{"formula": "Cl diffusion along the Σ7 (321)[-111] symmetric tilt grain boundary in fcc Ir", "xc": "DFT (r2SCAN)", "remark": "this method missed its lab check", "E_segr vs the solute in its ground-state site in bulk Ir (<0 = bound) [eV]": -2.06}